DFT results

formula & symmetry & case & functional & remark & principal ⁷³Ge hyperfine value (smallest in size) [MHz] & principal ⁷³Ge hyperfine value (middle in size) [MHz] & principal ⁷³Ge hyperfine value (largest in size) [MHz] \\
\hline
zinc-blende SiGe & F$\bar{4}$3m, No. 216 & Ge vacancy, an ordered alloy, charge -3, spin 1/2, about C2v symmetry, nucleus: Ge with 4 Si at 2.41 to 2.46 Å, 4.35 Å from the atom with the most spin, mean of 4 alike & HSE06 hybrid DFT & a lower, rearranged state exists; the state is in doubt; the isotropic part lacks core polarization & -5.54 & -5.57 & -7.95 \\
alpha-germanium & - & vacancy adjacent to the vacancy, at the measured lattice, charge -1, spin 1/2, about Cs symmetry, nucleus: Ge with 3 Ge at 2.47 to 2.54 Å, 4.49 Å from the atom with the most spin, mean of 2 alike & HSE06 hybrid DFT & this charge is never the stable one; may be spin-contaminated; the isotropic part lacks core polarization & -21.7 & -22.6 & -25.2 \\
rutile germanium(IV) oxide & P4$_2$/mnm, No. 136 & Ge vacancy, charge 0, spin 1, about Cs symmetry, nucleus: Ge with 6 O at 1.78 to 2.13 Å, 2.83 Å from the atom with the most spin & HSE06 hybrid DFT & a lower, rearranged state exists; the state is in doubt; the ground state is unsure; the isotropic part lacks core polarization & -0.57 & 1.04 & 1.10 \\
β-trisilicon tetranitride & - & Ge on the Si site adjacent to an interstitial O atom, charge -1, spin 1/2, about C1 symmetry, nucleus: Ge with 4 N at 1.82 to 1.83 Å, part of the defect, 2.71 Å from the atom with the most spin & HSE06 hybrid DFT & this charge is never the stable one; the isotropic part lacks core polarization & -0.10 & 0.22 & 0.52 \\